Calculated properties

Formula	Space group	Case	Method	Remark	net magnetisation per cell of 4 atoms at 17.5% shear deformation [Bohr magnetons]	net magnetisation per cell of 4 atoms at 21% shear deformation [Bohr magnetons]	net magnetisation per cell of 4 atoms at 24.5% shear deformation [Bohr magnetons]	net magnetisation per cell of 4 atoms at 28% shear deformation [Bohr magnetons]	net magnetisation per cell of 4 atoms at 31.5% shear deformation [Bohr magnetons]	net magnetisation per cell of 4 atoms at 35% shear deformation [Bohr magnetons]
cubic trinickel aluminide (Ni3Al)	Pm-3m	L12, (111)[-1-12] shear, remaining stress components relaxed to zero	PBEsol	past the first instability in PBEsol	0.22	0.00	0.00	0.00	0.00	0.00